DFT results

HSE06 on r²SCAN geometries predicts that an O atom (bonded to 2 In and 1 Ga; to 1 In and 1 Ga without the defect; 2.91 Å from the defect) at an O vacancy holding two H (charge +2; as one H on metal and a hydroxyl; the missing O was bonded to 2 In, 1 Ga and 1 Zn; nearest metals Ga at 1.9 Å, Zn at 2.1 Å, In at 2.3 Å, In at 2.5 Å and Zn at 3.3 Å) in InGaZnO4 quenched into the amorphous state at 3 K ps⁻¹ (remark: such values missed their lab check; a learned potential made the glass) has a quadrupole coupling C_Q of ¹⁷O of 5.17 MHz.